Formula & Symmetry & Case & Functional & Surface energy [J/m2] \\
\hline
α-potassium borohydride(110) surface & F$\bar{4}$3m & film 11.9 angstroms in thickness & DFT (LDA) & 0.4 \\
B1 indium nitride(001) surface & - & film 18.6 angstroms in thickness & PET-MAD-S 1.6 (machine-learned potential) & 1.0 \\